Computed values

Task: estimate the PBEsol result for Cd4BeSeTe4 (space group R3m, no. 160).
Answer: electron effective mass m* 0.08 m_0

Task: estimate the HSE06+D3(BJ) result for ScAs3Te6 (space group R3m, no. 160).
Answer: electron effective mass m* 0.39 m_0

Task: estimate the WC result for SrZrO2Se (space group P4mm).
Answer: electron effective mass m* 0.45 m_0

Q: What does BEEF-vdW give for OsCs2O2Cl4 (space group C2/m, no. 12) (remark: doubtful)?
A: The electron effective mass m* is 8.20 m_0.

Task: estimate the r²SCAN result for KRb3AuICl2 (space group Pm).
Answer: electron effective mass m* 0.73 m_0

Q: What does r²SCAN give for BiSbO4 (space group Cmc2_1, no. 36)?
A: The electron effective mass m* is 1.61 m_0.

Task: estimate the r²SCAN result for SnAlO3 (space group P-31m, no. 162).
Answer: electron effective mass m* 0.35 m_0

Q: What does WC give for Zn2Ge2P2SbAs (space group P1, no. 1) (remark: doubtful)?
A: The electron effective mass m* is 0.05 m_0.

Q: What does LDA give for Pt2Ti2GeSi (space group R3m, no. 160)?
A: The electron effective mass m* is 0.52 m_0.

Task: estimate the rVV10 result for YZnNS (space group R-3m).
Answer: electron effective mass m* 0.17 m_0

Q: What does r2SCAN+D4 give for AlGaCu2O4 (space group P-6m2, no. 187)?
A: The electron effective mass m* is 0.70 m_0.

Q: What does PBEsol give for HgCd2MgSe4 (space group Pmm2, no. 25)?
A: The electron effective mass m* is 0.06 m_0.